First-principles data

Formula, Symmetry, Functional, ML-potential formation energy E_form [eV atom⁻¹], ΔE vs. the mixture or the other trial (MLIP) [meV atom⁻¹], MLIP pressure at the DFT cell [GPa]
Ba2ZrSnO6, Fm-3m, the learned potential PET-OMATPES (at r²SCAN's structures), -3.129, -11, -0.1
Sc2Zr3IrPt2, Ama2, the learned potential PET-MAD (at r²SCAN's structures), -0.939, 49, 0.4